WC predicts that trigonal In2NP (P3m1, #156) has an enthalpy of formation of 0.01 eV per atom.

PBEsol predicts that Al substituting for Si (next to 3 Co, 6 Ru and 2 Si) in RuCoSi (P-62m) (1 in 9) has a lattice parameter along the a axis of 6.735 Å, a cell parameter along the c axis of 2.764 Å, a ⟨d⟩ from the doped site to its 11 NNs of 2.515 Å and a relative change in mean atomic volume of 0.588 %.

r2SCAN+D3(BJ) gives a sheet of Ga2SeS (P63mc) (1 layer) (remark: doubtful) an electron affinity of 3.48 eV.

r2SCAN gives a neutral As antisite on the P site in tetragonal SrPd2AsP (I4mm, #107) (relative to the pure elements, supercell of 25 atoms) a defect formation energy of 0.06 eV.

r2SCAN gives a Zn substitutional on Pd in sudburyite (PdSb) (P6_3/mmc, #194) (1 out of 16) a density of states within about 0.4 eV of the Fermi energy of 0.419 states/eV per atom.

PET-OMAD-S (machine-learned potential) gives orthorhombic SnSi4CGe4 (Imm2, #44) a lowest zone-center optical phonon frequency (negative if imaginary) of 60.85 cm^-1.

LDA gives a (110) film of Ag-Cu-Al compound AgCuAl2 (about 8 Å thick, with gold in place of the outermost silver) an average nearest-neighbor distance of 2.576 Å, a thickness d from the bottommost to the topmost atom of 6.363 Å and a d_NN between a substituted site and the rest of the film of 2.646 Å.

SevenNet-0 (machine-learned potential) gives a neutral Cu interstitial in chalcopyrite CuAlS2 (I-42d) (32-atom cell, from the pure elements) a defect formation energy of 1.77 eV.